{"compound": "SnZnRb2Te4", "space_group": "I-42m", "method": "vdW-DF", "volume [Å³ per atom]": 39}